| Formula | Symmetry | System | Method | Remark | Result |
|---|---|---|---|---|---|
| ordered In0.25Al0.75P | P-43m | Au replacing In, alloy with ordered site occupancies | r2SCAN with HSE06 band edges | such peaks were too low in GaN | E_em (radiative e⁻ capture, initial charge 0) 1.19 eV |
| wurtzite BeO | P63mc | Cd on Be's site | r2SCAN with HSE06 band edges | a charge may not be stable; such peaks were too low in GaN | E_em (radiative h⁺ capture, initial charge -1) 6.81 eV |
| cubic ZnS | - | Bi replacing Zn | r2SCAN with HSE06 band edges | such peaks were too low in GaN | E_em (radiative h⁺ capture, initial charge 0) 1.80 eV |
| ordered Mg0.5Zn0.5O | Pmc21 | Sb replacing Zn, alloy with ordered site occupancies | r2SCAN with HSE06 band edges | an unsure finite-size correction; such peaks were too low in GaN | E_em (radiative e⁻ capture, initial charge +3) 0.98 eV |
| ordered Mg0.125Zn0.875Se | F-43m | H replacing Se, site 16e of an ordered alloy, neighbours 3×Zn and 1×Mg, ⟨d⟩ = 2.47 Å | r2SCAN with HSE06 band edges | such peaks were too low in GaN; this method missed its lab check on levels | E_em (radiative h⁺ capture, initial charge -1) 0.68 eV |
| ferroelectric LiTaO3 | R3c | vanadium (V, which isn't a vacancy) on Ta's site | r2SCAN with HSE06 band edges | such peaks were too low in GaN; this method missed its lab check on levels | E_em (radiative h⁺ capture, initial charge -1) 2.25 eV |
| macedonite (PbTiO3) | - | Ir replacing Ti | r2SCAN with HSE06 band edges | such peaks were too low in GaN | E_em (radiative e⁻ capture, initial charge 0) 1.04 eV |
| ordered ZnSe0.25S0.75 | P-43m | As replacing Zn, alloy with ordered site occupancies | r2SCAN with HSE06 band edges | such peaks were too low in GaN | E_em (radiative h⁺ capture, initial charge 0) 1.13 eV |
| corundum-type Ga2O3 | - | Mn interstitial | r2SCAN with HSE06 band edges | a lower state may be missing; an unsure finite-size correction; such peaks were too low in GaN | E_em (radiative e⁻ capture, initial charge +4) 1.81 eV |
| ordered Ga0.875Al0.125As | F-43m | W interstitial, alloy with ordered site occupancies | r2SCAN with HSE06 band edges | a lower state may be missing; such peaks were too low in GaN | E_em (radiative h⁺ capture, initial charge 0) 0.68 eV |
| Ta3N5 | Cmcm | Mn on Ta's site, on the 8f site with 6 N neighbours at a mean 2.09 Å | r2SCAN with HSE06 band edges | a lower state may be missing; such peaks were too low in GaN; this method missed its lab check on levels | E_em (radiative h⁺ capture, initial charge -2) 1.20 eV |
| ordered Mg0.75Cd0.25Te | P-43m | Ta replacing Mg, alloy with ordered site occupancies | r2SCAN+rVV10 with HSE06 band edges | such peaks were too low in GaN | E_em (radiative e⁻ capture, initial charge +2) 1.79 eV |
| HfSiO4 | I41/amd | Mn interstitial | r2SCAN with HSE06 band edges | a lower state may be missing; such peaks were too low in GaN | E_em (radiative h⁺ capture, initial charge +1) 3.18 eV |
| Si2CN4 | Aea2 | Cu on Si's site | r2SCAN with HSE06 band edges | such peaks were too low in GaN; this method missed its lab check on levels | E_em (radiative e⁻ capture, initial charge -1) 2.53 eV |
| cubic BN | - | vanadium replacing B | r2SCAN with HSE06 band edges | such peaks were too low in GaN; this method missed its lab check on levels | E_em (radiative e⁻ capture, initial charge +1) 3.03 eV |
| ordered AlSb0.75As0.25 | P-43m | Pb replacing Al, alloy with ordered site occupancies | r2SCAN+rVV10 with HSE06 band edges | such peaks were too low in GaN; this method missed its lab check on levels | E_em (radiative h⁺ capture, initial charge 0) 0.86 eV |